Within HSE06, Na₂AuGaF₆ (space group C2/m, #12) (+0.5% isotropic strain within the (100) plane) is found to have a calculated band gap of 4.52 eV.